Simulation summary

Q: What does GFN1-xTB (tight binding) give for SnSi3CGe3 [Cm] (-1.5% uniaxial strain along [010])?
A: The cell volume per atom is 20 A^3/atom.